DFT results

bare, unpassivated amorphous InGaZnO4, O atom (bonded to C) of intact adsorbed CoCp(CO)2, adsorbed at an areal density of 0.86/nm² / HSE06 ΔSCF on r2SCAN+rVV10 geometries (remark: not checked against measurements; one small patch, and a learned potential made the glass; a bond of the surface opens) / core-level O 1s binding-energy shift (relative to O bonded to C in gaseous CoCp(CO)2): 0.26 eV